Relaxed structures from a DFT study of interstitial O near the interface of SiO2 on 4H-SiC(1-100)

They can include metastable forms and reference structures, such as a clean host or a free molecule. Learned potentials proposed many of the starting structures, and made any amorphous part.

A periodic cell (C80H4O70Si112), relaxed in r2SCAN:
266
Lattice="12.3112 0 0 0 10.0772 0 -0.1149 0.7693 25.09" pbc="T T T"
Si 7.602 5.146 0.202
Si 4.498 5.262 0.214
C 7.714 7.056 0.211
H 3 10.001 0.181
Si 10.718 5.139 0.344
Si 1.453 5.279 0.325
C 1.454 7.168 0.257
C 4.543 7.168 0.255
C 10.7 7.032 0.357
Si 6.066 2.665 1.131
Si 2.999 2.768 1.133
C 9.132 4.535 1.142
C 6.052 4.555 1.064
Si 6.127 7.754 1.088
Si 12.268 2.644 1.164
Si 9.161 2.691 1.233
C 12.269 4.53 1.176
C 3.002 4.658 1.205
Si 3.006 7.75 1.177
Si 9.178 7.749 1.198
Si 12.242 7.752 1.183
C 3.012 9.619 1.212
C 6.139 9.636 1.167
C 9.168 9.645 1.183
C 12.207 9.631 1.199
Si 1.469 0.188 2.05
Si 4.566 0.192 2.028
C 1.499 2.079 2.039
C 4.525 2.088 2.011
Si 7.64 0.179 2.091
Si 10.697 0.178 2.101
C 7.607 2.075 2.067
C 10.718 2.073 2.078
Si 6.09 5.203 2.887
Si 9.161 5.206 2.924
C 6.128 7.103 2.877
C 12.257 7.096 2.946
Si 3.018 5.24 2.964
Si 12.258 5.195 2.952
C 3.019 7.128 2.951
C 9.184 7.102 2.951
Si 1.49 2.701 3.823
Si 4.55 2.702 3.802
Si 7.63 2.698 3.829
Si 10.72 2.698 3.84
C 4.564 4.592 3.814
C 7.626 4.585 3.809
C 10.707 4.585 3.824
Si 1.483 7.741 3.838
Si 4.58 7.744 3.797
Si 7.645 7.729 3.821
Si 10.724 7.728 3.84
C 1.476 9.63 3.828
C 4.574 9.632 3.81
C 7.647 9.617 3.849
C 1.485 4.589 3.851
C 10.714 9.616 3.858
Si 3.027 0.179 4.702
Si 6.104 0.181 4.71
Si 9.183 0.178 4.736
Si 12.258 0.181 4.727
C 3.023 2.075 4.704
C 6.092 2.075 4.694
C 9.179 2.075 4.72
C 12.26 2.078 4.716
Si 1.486 5.223 5.623
Si 4.573 5.223 5.59
Si 7.644 5.222 5.591
Si 10.721 5.223 5.602
C 1.491 7.118 5.618
C 4.582 7.119 5.582
C 7.654 7.114 5.596
C 10.73 7.113 5.613
Si 3.026 2.704 6.475
Si 6.108 2.703 6.462
Si 9.192 2.704 6.494
Si 12.259 2.706 6.489
C 3.036 4.594 6.499
C 6.106 4.59 6.47
C 9.189 4.593 6.488
C 12.252 4.595 6.505
Si 3.042 7.74 6.487
Si 6.12 7.743 6.477
Si 9.194 7.742 6.494
Si 12.264 7.742 6.508
C 3.032 9.629 6.481
C 6.117 9.631 6.482
C 9.198 9.63 6.506
C 12.265 9.629 6.501
C 4.573 2.078 7.331
C 1.482 2.08 7.363
C 7.648 2.08 7.357
C 10.734 2.089 7.4
Si 1.493 10.263 7.375
Si 4.576 10.26 7.355
Si 7.657 10.264 7.373
Si 10.737 10.267 7.397
Si 6.113 5.226 8.238
C 6.136 7.118 8.246
Si 3.045 5.225 8.286
Si 9.199 5.23 8.268
Si 12.252 5.228 8.287
C 3.053 7.119 8.273
C 9.204 7.124 8.271
C 12.266 7.121 8.292
Si 1.48 2.702 9.132
Si 4.585 2.708 9.084
Si 7.654 2.712 9.125
C 7.647 4.599 9.103
Si 4.616 7.736 9.142
C 4.591 9.62 9.121
C 7.673 9.638 9.145
Si 10.743 2.717 9.189
C 1.482 4.592 9.154
C 4.601 4.597 9.171
C 10.72 4.609 9.215
Si 1.507 7.747 9.156
Si 7.668 7.752 9.15
Si 10.726 7.753 9.184
C 1.497 9.633 9.154
C 10.752 9.642 9.176
C 3.045 2.053 9.92
C 6.101 2.077 9.965
C 9.188 2.085 10.023
Si 3.057 10.233 10.007
Si 6.123 10.27 9.995
Si 9.212 10.28 10.044
C -0.021 2.103 10.112
Si -0.023 10.276 10.082
Si 7.645 5.242 10.85
Si 1.484 5.242 10.921
C 1.519 7.133 10.934
C 4.665 7.12 10.928
C 7.681 7.141 10.933
Si 4.647 5.227 10.985
Si 10.719 5.265 11.021
C 10.716 7.158 10.99
Si 3.038 2.709 11.619
Si 6.066 2.686 11.719
C 3.035 4.596 11.748
Si 9.208 2.695 11.794
C 9.123 4.571 11.777
Si 3.112 7.707 11.772
Si -0.027 7.772 11.811
Si 6.175 7.808 11.827
C 3.08 9.577 11.788
C 6.14 9.682 11.761
C 9.227 9.703 11.832
Si -0.014 2.765 11.931
C 6.207 4.56 11.868
C -0.043 4.659 11.93
Si 9.182 7.826 11.86
C -0.005 9.635 11.876
C 4.516 2.098 12.6
C 7.604 2.126 12.632
C 1.615 2.064 12.656
C 10.734 2.097 12.713
Si 1.583 10.238 12.685
Si 4.595 10.284 12.654
Si 7.654 10.338 12.665
Si 10.777 10.303 12.772
O 8.705 4.945 13.151
O 3.285 6.937 13.226
O 12.239 7.114 13.315
Si 7.163 4.455 13.535
Si 2.997 5.346 13.453
O 6.391 7.494 13.454
O 8.99 7.564 13.488
Si 0.087 5.515 13.615
H 10.662 2.478 13.741
O 7.309 2.839 13.889
O 2.128 2.537 13.959
Si 3.774 2.788 14.138
H 4.634 9.823 14.056
O 1.57 5.263 14.197
O 7.622 9.723 14.176
O 1.791 9.761 14.22
O 4.016 4.418 14.327
Si 7.673 8.093 14.308
O 10.899 9.835 14.335
O 11.396 5.078 14.8
O 6.692 5.134 14.891
O 4.228 2.104 15.505
O 2.925 7.787 15.707
Si 1.878 9.034 15.656
Si 11.3 9.407 15.846
O 7.709 7.82 15.897
O 0.36 8.543 15.949
Si 11.372 4.715 16.376
Si 6.187 5.174 16.424
O 11.028 3.135 16.509
O 5.153 6.42 16.516
O 10.109 8.566 16.493
O 11.553 0.631 16.76
Si 4.066 7.55 16.848
O 2.391 10.116 16.76
Si 4.262 2.856 16.94
O 5.563 3.789 16.979
O 3.029 3.89 17.125
O 0.506 4.954 17.111
O 10.194 5.547 17.084
Si 8.634 8.42 17.12
O 4.722 9.033 17.145
O 7.503 5.288 17.312
Si 11.755 2.04 17.455
O 8.095 9.892 17.626
O 0.996 2.445 17.659
Si 1.583 3.951 17.822
Si 3.682 10.16 17.758
O 4.252 1.589 17.959
Si 8.881 5.661 18.021
O 3.245 7.134 18.189
O 8.718 7.276 18.298
O 11.137 2.098 18.939
O 9.05 4.573 19.226
O 3.244 9.596 19.218
Si 8.186 10.447 19.173
O 1.818 4.355 19.369
O 8.071 1.986 19.543
Si 3.252 8.004 19.556
O 9.637 9.867 19.582
O 6.889 9.524 19.675
Si 8.702 3.362 20.273
O 4.632 7.619 20.291
O 1.931 7.647 20.378
O 11.576 8.114 20.396
Si 11.359 2.134 20.543
Si 10.623 9.389 20.765
Si 1.23 4.335 20.874
O 0.296 3.025 21.027
O 10.005 2.833 21.078
O 0.362 5.702 21.075
Si 0.523 7.319 21.079
O 6.679 9.256 21.098
O 11.544 10.693 21.089
O 6.784 6.475 21.258
Si 5.871 7.805 21.283
O 7.856 4.129 21.448
O 2.465 4.174 21.944
O 9.576 9.03 21.934
Si 7.783 5.582 22.182
O 9.161 6.472 22.31
O 0.586 7.868 22.587
O 5.321 7.927 22.776
Si 9.287 7.928 23.051
O 2.892 8.949 23.156
Si 2.733 4.505 23.505
O 7.334 5.4 23.74
Si 1.359 8.769 23.663
Si 4.403 8.834 23.714
O 0.73 10.285 23.694
O 5.012 10.359 23.701
O 4.08 5.408 23.791
O 7.633 0.891 23.865
O 10.469 0.87 23.894
O 1.44 5.411 23.914
O 7.914 8.239 23.905
H 10.651 5.488 24.023
O 10.574 8.134 24.029
Si 6.15 1.066 24.548
Si 11.955 1.031 24.572
Si 9.048 1.204 24.607
O 2.832 3.249 24.574
O 5.905 2.675 24.747
O 12.196 2.65 24.773
O 9.059 2.826 24.82

A periodic cell (C80H4O70Si112), relaxed in r2SCAN:
266
Lattice="12.3112 0 0 0 10.0772 0 -0.1149 0.7693 25.09" pbc="T T T"
C 4.596 7.191 0.147
Si 7.613 5.147 0.238
Si 4.516 5.279 0.187
C 1.455 7.177 0.219
H 3.016 10.031 0.173
Si 1.457 5.288 0.3
C 10.74 7.011 0.34
C 7.628 7.055 0.298
Si 10.719 5.12 0.368
Si 3.003 2.783 1.118
C 6.051 4.567 1.076
Si 3.028 7.76 1.11
Si 9.181 7.777 1.115
Si 12.271 2.643 1.159
Si 6.062 2.689 1.158
Si 9.168 2.687 1.234
C 9.135 4.53 1.163
C 12.284 4.53 1.174
C 3.012 4.677 1.183
Si 6.09 7.771 1.151
Si 12.259 7.75 1.193
C 3.018 9.628 1.196
C 12.204 9.629 1.19
C 6.135 9.654 1.177
C 9.164 9.664 1.168
Si 1.473 0.19 2.039
Si 4.56 0.204 2.034
C 1.505 2.083 2.028
C 4.518 2.1 2.019
Si 7.64 0.189 2.093
Si 10.696 0.184 2.094
C 7.61 2.083 2.07
C 10.724 2.077 2.081
Si 6.081 5.214 2.898
Si 9.161 5.216 2.925
Si 3.021 5.25 2.948
C 3.028 7.139 2.913
C 6.096 7.113 2.914
C 9.183 7.115 2.897
C 12.268 7.099 2.949
Si 12.265 5.199 2.95
Si 1.491 2.705 3.817
Si 4.542 2.708 3.808
Si 7.63 2.706 3.832
Si 10.721 2.704 3.839
C 1.491 4.594 3.844
C 4.556 4.597 3.816
C 7.624 4.597 3.811
C 10.709 4.593 3.822
Si 1.492 7.747 3.826
Si 7.646 7.736 3.808
Si 10.719 7.732 3.822
Si 4.562 7.752 3.812
C 1.476 9.635 3.822
C 4.566 9.641 3.816
C 7.647 9.624 3.849
C 10.711 9.62 3.851
Si 3.021 0.185 4.706
Si 6.101 0.186 4.712
Si 9.182 0.182 4.736
Si 12.256 0.184 4.722
C 3.017 2.08 4.708
C 6.09 2.081 4.694
C 9.179 2.08 4.721
C 12.26 2.082 4.714
Si 1.486 5.226 5.619
Si 4.564 5.227 5.593
Si 7.64 5.227 5.592
Si 10.718 5.226 5.599
C 1.492 7.121 5.611
C 4.568 7.123 5.592
C 7.654 7.119 5.588
C 10.722 7.117 5.601
Si 3.019 2.705 6.478
Si 6.104 2.705 6.463
Si 9.189 2.706 6.495
Si 12.256 2.708 6.487
C 3.03 4.595 6.502
C 6.1 4.593 6.47
C 9.186 4.596 6.487
C 12.249 4.598 6.501
Si 3.034 7.743 6.495
Si 6.115 7.746 6.476
Si 9.189 7.745 6.493
Si 12.258 7.743 6.499
C 3.024 9.632 6.486
C 6.112 9.633 6.485
C 9.193 9.633 6.507
C 12.259 9.631 6.499
C 4.568 2.079 7.331
C 1.474 2.081 7.365
C 7.644 2.081 7.357
C 10.731 2.089 7.401
Si 1.484 10.264 7.38
Si 4.569 10.26 7.359
Si 7.653 10.264 7.376
Si 10.731 10.267 7.4
Si 6.107 5.225 8.238
C 6.131 7.118 8.248
Si 3.037 5.224 8.288
Si 9.194 5.23 8.267
Si 12.246 5.228 8.284
C 3.044 7.119 8.28
C 9.196 7.123 8.272
C 12.256 7.121 8.288
Si 1.469 2.7 9.134
Si 4.577 2.706 9.084
Si 7.649 2.708 9.125
C 7.641 4.596 9.101
Si 4.608 7.734 9.148
C 4.581 9.617 9.127
Si 10.736 2.715 9.191
C 1.473 4.59 9.155
C 4.593 4.595 9.172
C 10.714 4.607 9.214
Si 1.496 7.746 9.158
Si 7.662 7.749 9.158
Si 10.716 7.751 9.189
C 1.484 9.632 9.161
C 7.666 9.634 9.151
C 10.742 9.64 9.182
C 3.035 2.049 9.916
C 6.096 2.071 9.961
C 9.182 2.079 10.025
Si 3.044 10.229 10.013
Si 6.115 10.264 10.001
C -0.03 2.102 10.118
Si -0.038 10.275 10.093
Si 9.203 10.274 10.055
Si 7.639 5.237 10.847
Si 1.473 5.239 10.922
C 1.507 7.13 10.935
C 4.656 7.115 10.936
C 7.672 7.135 10.946
Si 4.639 5.222 10.985
Si 10.711 5.261 11.021
C 10.703 7.154 11.001
Si 3.025 2.702 11.613
Si 6.059 2.678 11.713
C 3.024 4.59 11.746
Si 9.201 2.686 11.796
C 9.117 4.562 11.771
Si 3.1 7.7 11.778
Si -0.037 7.772 11.813
Si 6.166 7.802 11.844
C 3.063 9.571 11.798
C 6.129 9.675 11.769
C 9.213 9.695 11.849
Si -0.025 2.76 11.939
C 6.201 4.551 11.861
C -0.054 4.656 11.935
Si 9.168 7.818 11.886
C -0.028 9.633 11.893
C 4.508 2.09 12.58
C 7.595 2.116 12.632
C 1.606 2.054 12.659
C 10.724 2.093 12.725
Si 1.562 10.228 12.698
Si 4.582 10.278 12.654
Si 7.639 10.329 12.682
Si 10.755 10.297 12.805
O 8.701 4.943 13.144
O 3.272 6.927 13.232
O 12.247 7.12 13.318
Si 7.159 4.447 13.52
Si 2.986 5.334 13.454
O 6.378 7.5 13.476
O 8.969 7.565 13.521
Si 0.081 5.522 13.616
H 10.649 2.485 13.749
O 7.304 2.835 13.886
O 2.129 2.525 13.959
Si 3.776 2.776 14.116
H 4.616 9.825 14.06
O 1.559 5.245 14.2
O 1.729 9.737 14.234
O 7.603 9.723 14.2
O 4.015 4.405 14.315
Si 7.653 8.094 14.353
O 10.83 9.844 14.384
O 11.374 5.134 14.805
O 6.687 5.129 14.868
O 4.258 2.069 15.46
O 2.809 7.743 15.724
Si 1.779 9.005 15.672
Si 11.204 9.409 15.906
O 7.662 7.823 15.952
O 0.257 8.526 15.968
O 11.083 3.081 16.365
Si 11.359 4.68 16.354
Si 6.143 5.17 16.383
O 5.114 6.422 16.412
O 9.988 8.635 16.601
O 11.508 0.601 16.85
Si 4.031 7.542 16.783
O 2.305 10.088 16.774
Si 4.235 2.84 16.884
O 2.976 3.849 16.991
O 5.514 3.796 16.956
O 4.668 9.047 17.019
O 0.475 4.922 17.125
O 10.148 5.407 17.117
O 7.446 5.273 17.287
Si 8.543 8.333 17.256
Si 11.729 2.054 17.435
O 0.975 2.414 17.686
Si 3.645 10.155 17.7
Si 1.583 3.918 17.785
O 4.205 1.587 17.912
Si 8.825 5.517 18.039
O 7.866 9.626 18.015
O 3.333 7.118 18.188
O 8.721 7.129 18.364
O 11.05 2.288 18.879
O 8.91 4.37 19.196
O 3.335 9.587 19.188
O 1.947 4.321 19.306
Si 3.58 8.011 19.52
Si 8.195 10.193 19.534
O 9.793 9.824 19.571
O 8.013 1.766 19.821
O 5.133 7.788 19.904
O -0.087 8.352 19.974
Si 8.637 3.242 20.362
Si 11.379 2.259 20.469
Si 11.075 9.414 20.478
O 2.48 7.558 20.591
O 7.255 9.299 20.565
Si 1.32 4.418 20.792
O 11.78 0.741 20.879
O 0.554 5.851 20.89
Si 0.903 7.435 20.925
O 0.255 3.221 20.955
Si 6.242 8.083 21.044
O 10.002 2.798 21.123
O 7.023 6.687 21.332
O 7.855 4.158 21.493
O 10.366 8.678 21.689
O 2.5 4.199 21.912
Si 7.871 5.625 22.219
O 5.341 8.38 22.35
O 9.336 6.362 22.386
O 0.695 7.962 22.428
Si 9.788 7.835 22.871
O 2.915 9.014 23.166
Si 2.749 4.524 23.479
O 8.582 8.781 23.499
Si 1.374 8.799 23.62
Si 4.469 8.93 23.58
O 0.725 10.306 23.671
O 4.963 10.487 23.725
O 4.098 5.427 23.764
O 7.372 5.454 23.759
O 10.461 0.843 23.868
O 7.597 0.991 23.865
O 1.449 5.427 23.884
O 10.922 8.009 24.026
O 7.331 8.251 24.026
H 10.649 5.419 24.068
Si 11.945 1.028 24.558
Si 6.131 1.127 24.57
Si 9.04 1.209 24.585
O 2.838 3.272 24.556
O 12.181 2.646 24.769
O 5.888 2.733 24.769
O 9.094 2.833 24.818

A periodic cell (C80H4O70Si112, charge +2), relaxed in r2SCAN:
266
Lattice="12.3112 0 0 0 10.0772 0 -0.1149 0.7693 25.09" pbc="T T T"
Si 7.631 5.129 0.175
Si 4.537 5.226 0.179
C 7.798 7.035 0.204
C 4.635 7.116 0.229
C 1.528 7.185 0.241
H 3.009 10.015 0.192
Si 10.754 5.119 0.319
Si 1.5 5.287 0.293
C 10.761 7.017 0.327
Si 6.127 2.67 1.102
Si 3.031 2.764 1.102
C 9.167 4.534 1.128
C 6.091 4.557 1.069
C 6.026 9.507 1.11
C 9.185 9.655 1.088
Si -0.005 2.658 1.155
Si 9.202 2.689 1.215
C 0.002 4.544 1.165
C 3.042 4.654 1.19
Si 6.165 7.643 1.156
Si 3.064 7.737 1.175
Si 9.23 7.774 1.199
Si 12.304 7.769 1.171
C 3.019 9.609 1.211
C 12.231 9.641 1.177
Si 1.481 0.188 2.049
Si 4.536 0.186 2.04
Si 7.636 0.181 1.959
C 1.536 2.079 2.03
C 4.57 2.075 1.97
C 7.642 2.062 2.04
Si 10.714 0.19 2.064
C 10.754 2.08 2.068
Si 3.048 5.229 2.949
Si 6.116 5.173 2.891
Si 9.188 5.202 2.906
Si 12.287 5.199 2.937
C 3.058 7.118 2.946
C 6.157 7.065 2.917
C 9.216 7.104 2.933
C 12.288 7.099 2.93
Si 1.515 2.699 3.811
Si 4.577 2.689 3.78
Si 7.658 2.68 3.811
Si 10.745 2.697 3.828
C 1.511 4.587 3.841
C 4.587 4.575 3.81
C 7.658 4.569 3.798
C 10.734 4.586 3.811
Si 1.51 7.739 3.834
Si 4.598 7.733 3.813
Si 7.67 7.725 3.819
Si 10.754 7.731 3.833
C 1.492 9.625 3.823
C 4.588 9.623 3.808
C 7.636 9.611 3.758
C 10.725 9.616 3.824
Si 3.036 0.175 4.705
Si 6.12 0.177 4.689
Si 9.186 0.175 4.694
Si 12.268 0.18 4.716
C 3.049 2.068 4.691
C 6.117 2.067 4.679
C 9.201 2.067 4.705
C 12.283 2.075 4.707
Si 1.504 5.219 5.614
Si 4.588 5.213 5.586
Si 7.664 5.214 5.58
Si 10.739 5.22 5.59
C 1.508 7.113 5.612
C 4.597 7.11 5.587
C 7.675 7.11 5.588
C 10.748 7.111 5.603
Si 3.043 2.699 6.465
Si 6.126 2.697 6.451
Si 9.207 2.698 6.482
Si 12.276 2.702 6.479
C 3.052 4.588 6.495
C 6.124 4.584 6.464
C 9.207 4.587 6.478
C 12.268 4.59 6.497
Si 3.054 7.734 6.492
Si 6.135 7.738 6.477
Si 9.209 7.739 6.49
Si 12.277 7.738 6.506
C 3.044 9.623 6.48
C 6.134 9.625 6.465
C 9.201 9.626 6.474
C 12.273 9.624 6.49
C 4.59 2.073 7.326
C 7.664 2.075 7.348
C 1.497 2.074 7.355
C 10.748 2.082 7.391
Si 1.5 10.258 7.376
Si 4.589 10.255 7.352
Si 7.669 10.259 7.365
Si 10.741 10.261 7.386
Si 6.124 5.223 8.233
C 6.147 7.115 8.246
Si 3.053 5.22 8.282
Si 9.209 5.228 8.258
Si 12.263 5.225 8.279
C -0.039 7.115 8.289
C 3.061 7.114 8.275
C 9.212 7.119 8.266
Si 1.487 2.698 9.125
Si 4.592 2.706 9.079
Si 7.664 2.708 9.117
C 7.659 4.594 9.101
C 4.599 9.616 9.12
C 7.682 9.634 9.14
Si 10.755 2.711 9.177
C 1.489 4.586 9.152
C 4.611 4.594 9.169
C 10.727 4.6 9.21
Si 1.511 7.741 9.161
Si 4.622 7.732 9.15
Si 7.677 7.749 9.156
Si 10.729 7.746 9.188
C 1.5 9.628 9.154
C 10.753 9.634 9.168
C 3.053 2.048 9.919
C 6.113 2.072 9.962
C 9.197 2.076 10.019
Si 3.059 10.229 10.013
Si 6.13 10.264 9.999
C -0.015 2.094 10.11
Si -0.025 10.266 10.089
Si 9.218 10.268 10.05
Si 7.648 5.246 10.843
Si 1.483 5.239 10.921
C 1.517 7.128 10.937
C 4.667 7.12 10.938
C 7.682 7.137 10.94
Si 4.645 5.227 10.986
Si 10.727 5.258 11.013
C 10.71 7.146 10.995
Si 3.038 2.711 11.617
Si 6.059 2.689 11.708
Si 9.227 2.685 11.779
C 3.034 4.596 11.751
C 9.117 4.559 11.784
Si 3.105 7.704 11.788
Si -0.032 7.761 11.821
Si 6.177 7.806 11.847
C 3.077 9.577 11.793
C 6.141 9.684 11.768
C 9.226 9.693 11.841
Si -0.016 2.757 11.923
C -0.045 4.645 11.931
C 6.215 4.554 11.863
Si 9.176 7.814 11.89
C -0.02 9.624 11.884
C 4.519 2.098 12.597
C 1.622 2.044 12.669
C 7.604 2.118 12.651
C 10.733 2.08 12.723
Si 1.564 10.21 12.708
Si 4.592 10.283 12.666
Si 7.658 10.322 12.689
Si 10.766 10.285 12.812
O 8.718 4.936 13.146
O 3.274 6.942 13.244
O 12.235 7.102 13.318
Si 7.163 4.47 13.531
Si 2.986 5.351 13.467
O 6.389 7.497 13.47
O 8.972 7.557 13.517
Si 0.072 5.505 13.63
H 10.664 2.483 13.744
O 7.351 2.839 13.87
O 2.126 2.515 13.954
Si 3.772 2.792 14.143
H 4.626 9.828 14.07
O 1.557 5.24 14.196
O 1.735 9.682 14.22
O 7.616 9.72 14.198
O 4.013 4.419 14.318
Si 7.66 8.09 14.362
O 10.831 9.833 14.376
O 11.359 5.077 14.789
O 6.677 5.125 14.876
O 4.218 2.113 15.504
Si 1.766 9.015 15.699
O 2.786 7.751 15.817
Si 11.191 9.44 15.922
O 7.655 7.831 15.951
O 0.238 8.549 15.989
Si 11.313 4.713 16.372
Si 6.119 5.208 16.398
O 5.107 6.471 16.398
O 10.983 3.133 16.485
O 9.952 8.704 16.611
O 2.294 10.159 16.727
O 11.51 0.658 16.809
Si 4.193 2.892 16.936
Si 4.039 7.579 16.855
O 5.477 3.842 16.964
O 2.938 3.903 17.082
O 0.438 4.974 17.108
O 10.112 5.521 17.065
O 4.646 9.098 17.068
O 7.42 5.319 17.293
Si 8.506 8.393 17.263
Si 11.68 2.074 17.496
O 0.918 2.473 17.723
Si 3.6 10.21 17.707
Si 1.515 3.978 17.83
O 4.174 1.629 17.945
Si 8.807 5.589 18.023
O 7.783 9.691 17.961
O 3.443 7.131 18.294
O 8.678 7.193 18.372
O 11.019 2.176 18.959
O 8.927 4.426 19.159
O 3.183 9.647 19.164
O 1.768 4.417 19.363
Si 8.026 10.28 19.49
Si 3.36 8.096 19.595
O 9.596 9.841 19.633
O 7.908 1.858 19.746
Si 8.551 3.31 20.305
O 2.048 7.659 20.389
O 4.742 7.943 20.403
O 11.672 8.21 20.48
O 7.035 9.401 20.474
Si 11.259 2.227 20.56
Si 10.653 9.449 20.784
Si 1.198 4.394 20.872
O 0.179 3.151 21.032
O 11.512 0.712 21.098
O 9.88 2.86 21.128
O 0.406 5.798 21.133
Si 0.64 7.402 21.104
Si 6.113 8.251 21.176
O 7.74 4.261 21.396
O 6.871 6.815 21.36
O 2.449 4.162 21.916
O 9.625 9.057 21.976
Si 7.757 5.703 22.147
O 9.213 6.464 22.349
O 5.364 1.507 22.387
O 0.84 7.975 22.6
O 5.663 8.674 22.689
Si 9.356 7.923 23.044
O 3.127 9.245 23.344
Si 2.762 4.484 23.459
O 7.794 1.054 23.607
Si 6.232 1.571 23.651
O 7.305 5.472 23.708
Si 1.553 8.893 23.685
O 0.851 10.368 23.708
O 4.114 5.393 23.757
Si 4.646 9.021 23.849
O 10.564 0.892 23.854
O 1.482 5.404 23.9
H 10.692 5.469 24.001
O 10.644 8.137 24.038
O 8.023 8.289 23.971
Si 12.028 1.07 24.549
Si 9.122 1.254 24.498
O 2.87 3.242 24.553
O 6.114 2.827 24.691
O 5.515 10.384 24.694
O -0.068 2.685 24.766
O 9.15 2.86 24.799
